Simulation summary

- non-crystalline InGaZnO4, O atom (bonded to 1 In, 2 Ga and 1 Zn; 3.15 Å from the defect) at interstitial H (charge -1; as a hydroxyl; nearest metals Zn at 2.3 Å, Ga at 2.5 Å, Zn at 2.8 Å, Ga at 2.9 Å and Ga at 3.2 Å): DFT (r2SCAN) (remark: such values missed their lab check; a learned potential made the glass; it may ionize in a larger cell; metals trap two of the electrons, and in HSE06 such forms are almost never as stable as charge +1; includes a lasting rearrangement of the glass) ¹⁷O quadrupole coupling C_Q (eQV_zz/h) 3.53 MHz, quadrupole asymmetry parameter η 0.54
- reaction RuCp2* + O* → Ru(cyclo[CCHCHCHCH])(Cp)* + OH* on Ru(10-15): harmonic transition-state theory on optB88-vdW//rev-vdW-DF2 (remark: the same calculation in rev-vdW-DF2 missed its lab check on barriers; a lower minimum lies just before the saddle) lg(kf/s⁻¹) at 200 °C, site-normalised, unit coverages 1.9, lg(kf/s⁻¹) at 300 °C, site-normalised, unit coverages 3.8, lg(kf/s⁻¹) at 400 °C, site-normalised, unit coverages 5.2
- bare W(110) substrate, ordered monolayer of the phosphonic acid C6H6F9O3P (R-PO(OH)2 → RPO3H* + ½ H2, R = 1H,1H,2H,2H-perfluorohexyl), surface density 2.36 molecules per nm², 1 in each cell: rev-vdW-DF2 (remark: not checked against measurements) average reaction energy per adsorbate (uncoated surface and gas as reference, negative = favourable) -2.81 eV, reaction energy per unit area relative to the uncoated surface and gas-phase molecules (negative = favorable) -6.6 eV/nm², work function of the bare surface 5.06 eV
- free-standing HfO2 slab (parent phase: polar orthorhombic Pca21, orientation: (101), cation layers: 8), c as the polar axis, biaxial strain of +1.5%, OH⁻/H⁺ adsorbed on the positive/negative polar surfaces, 1 each per 37 Å²: one-shot HSE06 on r²SCAN+rVV10 orbitals and geometries (remark: this method missed its lab check; sensitive to the arrangement of H; the k-mesh can miss a band edge) IP (bulk VBM, P⁺ surface) 8.35 eV, bulk-referenced ionization potential of the negatively polarized surface 6.71 eV
- alpha-quartz SiO2 (P3221), N–F complex (N_O–F_i), charge -1, spin 1/2, about C1 symmetry, nucleus: Si with 3 O at 1.66 to 1.72 Å, 1 F at 1.72 Å and 1 N at 1.73 Å, 1.73 Å from the atom with the most spin: PBEsol on HSE06 geometries integrated spin magnetization in the atom's Voronoi volume -0.008 electrons
- Si2N2O (Cmc21), P substitutional on Si, lowest-energy configuration for each charge state: hybrid DFT (HSE06) (remark: not checked against measurements) formation energy relative to the unstrained crystal at -1.5% hydrostatic volume strain, charge -1, Fermi energy at the valence band edge 93 meV, formation energy relative to the unstrained crystal at +1.5% hydrostatic volume strain, charge -1, Fermi energy at the valence band edge -84 meV, change in defect formation energy at -2% biaxial strain in the (001) plane for charge state -1, with the Fermi level at the VBM 326 meV, change in defect formation energy at +2% biaxial strain in the (001) plane for charge state -1, with the Fermi level at the VBM -265 meV, change in defect formation energy at -1% strain under uniaxial stress along [100], charge state -1, Fermi level at the VBM 19 meV, change in defect formation energy at +1% strain under uniaxial stress along [100], charge state -1, Fermi level at the VBM -24 meV
- rebonded SB steps on clean Si(001)-(2×1), reaction SiH3CH3(g) → SiH2CH3* + H* (dissociative adsorption) at two neighbouring rebonded atoms at a step's foot (bare Si and bare Si), 4.73 nm² surface cell: transition-state theory on rev-vdW-DF2//r²SCAN+rVV10 (remark: r2SCAN+rVV10 missed its lab check on barriers; the steps were kept buckled, though a level form with spins is lower in some methods) log10 r (r in s⁻¹ per free site), from the gas phase at 1 Torr and 400 °C 4.0, log10 r (r in s⁻¹ per free site), from the gas phase at 1 Torr and 600 °C 3.6, log10 r (r in s⁻¹ per free site), from the gas phase at 1 Torr and 800 °C 3.4, log10 r (r in s⁻¹ per free site), from the gas phase at 1 Torr and 1000 °C 3.2
- bare Cu(111), ordered monolayer of the sulfonic acid C18H38O3S (R-SO3H → RSO3* + ½ H2, R = octadecyl), 3.64 molecules per nm², 1 per cell: optB88-vdW on rev-vdW-DF2 geometries (remark: this kind of calculation missed its lab check; such changes were mostly too negative; noisy by about 0.05 eV) WF shift vs. uncoated substrate 0.08 eV
- reaction CHNH2* → NH2* + CH* on Ni-terminated δ-Ni2Si(100) (axes b < a < c): RPBE//rev-vdW-DF2 activation energy (Ea) relative to the adsorbed reactant state 1.38 eV
- adsorbed Ni cluster of size n = 6 on Rh(111), without surface reaction: RPBE (remark: the same calculation in r2SCAN+rVV10 missed its lab check; the program warned about an electronic state) energy of the heaped or upright form less the flat-lying form 0.87 eV
- Sn⁻ formation from gas-phase SnH⁻ by hydrogen atom loss: ωB97M-V//ωB97X-D3(BJ) (remark: not checked against measurements) 0 K dissociation energy 2.52 eV
- Au-Cd compound Au3Cd (Pm-3m), relaxed using the r2SCAN functional: DFT (r2SCAN) ⟨vF⟩ 13.7 ×10⁵ m/s
- AlH2Cp adsorbed on Al-terminated Al3Ti(110): r²SCAN+rVV10//rev-vdW-DF2 (remark: the same calculation in rev-vdW-DF2 missed its lab check) formation energy (against AlH2Cp(g)) -2.45 eV, formation energy relative to Al(s), CH4(g) and H2(g) 4.96 eV
- amorphous oxide with a metal composition of In:Ga:Zn = 1:1:2, O atom (neighbours Ga at 1.82 Å (which has 4 O), Ga at 1.86 Å (3 O), Zn at 1.97 Å (4 O); 3.42 Å from the defect) at an O vacancy holding one H (charge 0; as H on metal; the missing O was bonded to 2 Ga and 1 Zn; nearest metals Ga at 1.9 Å, Zn at 2.5 Å, Ga at 2.7 Å, Zn at 3.1 Å and Zn at 3.2 Å): DFT (r2SCAN) (remark: a learned potential made the glass; this form is never the stable one in HSE06) s-projected atomic spin population (PAW sphere) 0.008 electrons, p spin population ρp inside the atom's PAW sphere 0.061 electrons
- pseudomorphic Ir overlayer on Au(110): RPBE (remark: the same calculation in r2SCAN+rVV10 missed its lab check on wetting; includes a change of the substrate itself; a form with a torn or sheared substrate is lower) formation energy per atom of monolayer 1 relative to the unstrained bulk metal (negative = wetting) 1.91 eV, formation energy of the first monolayer per unit area, from the bulk metal and the bare substrate 2.45 J/m², cohesive energy per atom of the first monolayer on the substrate, including film–substrate bonding, vs. free atoms (positive = bound) 4.62 eV, energy per atom for the first ML to go subsurface, under the outermost substrate layer -0.35 eV
- NH2O⁻ attack on a Si(OH)F2-OSiH3 cluster representing SiO2 with Si–O bond rupture in aqueous medium, 3 additional explicit water molecules, 1 M etchant, associative mechanism: ωB97M-V/C-PCM//B3LYP-D4 (remark: this method missed its lab check) Gibbs energy change ΔG for forming the prereaction complex from the separated reactants at 25 °C -52.8 kJ mol⁻¹, Gibbs free energy of the first transition state (Si-O bond formation and 2 H transfers) relative to the separated reactants at 25 °C -4.2 kJ mol⁻¹, relative Gibbs energy of intermediate 1 (adduct, 25 °C, separated reactants = 0) -72.0 kJ mol⁻¹, free energy of the second transition state (formation of the Si–O bond) relative to the isolated reactants at 25 °C -17.9 kJ mol⁻¹, Gibbs free energy change from the separated reactants to the second intermediate, an adduct, at 25 °C -36.4 kJ mol⁻¹, ΔG(separated reactants → Si-O cleavage TS3) at 25 °C 5.1 kJ mol⁻¹